At the DFT-r2SCAN level, rhombohedral C3Ti2Zr2 in #166 shows an atomic volume of 13.3 Å3/atom. According to DFT-r2SCAN, Zn2GaAl3O8 in R-3m (remark: doubtful) has a hole effective mass (harmonic mean over directions) of 0.914 m0.